Computed values

According to HSE, KAuP2 [Cm] has a calculated direct band gap of 1.724 eV.
According to HSE, Cs2Na2Mg4As3P [I4mm] (at 8 GPa) has a calculated direct band gap of 1.766 eV.
According to HSE, Ge$_{2}$N$_{2}$O [No. 36] (+3% uniaxial strain along [010]) has a calculated direct band gap of 4.436 eV.
At the HSE level, Ga$_{2}$AlInAs$_{3}$Sb [No. 8] (-1% biaxial strain in the (100) plane) shows a calculated direct band gap of 1.107 eV.
At the HSE level, GeSi$_{5}$ [No. 44] shows a calculated direct band gap of 1.666 eV.
According to B3LYP, Ba$_{4}$PoTe$_{3}$ [No. 221] has a calculated direct band gap of 2.655 eV.
According to HISS+SOC, InAlAsSb [No. 25] (-1.2% uniaxial strain along [010]) has a calculated direct band gap of 1.135 eV, a ΔE vs. the undeformed cell of 1.171 meV/atom and a uniaxial tensile stress (negative in compression) of -1.119 GPa.
At the HSE level, InGa3As4 [Pmm2] (-0.5% biaxial strain in the (010) plane) shows a calculated direct band gap of 0.917 eV, a ΔE vs. the undeformed cell of 0.552 meV/atom and an average in-plane stress (tensile positive) of -0.736 GPa. In the lab, In0.25Ga0.75As (alloy, F-43m) shows a band gap of 1.18 eV (film, strained on GaAs, optical measurement).
According to mTASK, Na$_{2}$AcLaSe$_{4}$ [No. 10] has a calculated direct band gap of 3.872 eV.
At the HISS level, PbGe$_{9}$ [No. 119] (remark: doubtful) shows a calculated direct band gap of 0.289 eV.
At the HSE level, La$_{4}$O$_{4}$TeS [No. 65] (-0.8% biaxial strain in the (100) plane) shows a calculated direct band gap of 3.410 eV.
According to DFT-LDA, bismuth oxysulfide [No. 58] (remark: doubtful) has a calculated direct band gap of 1.034 eV.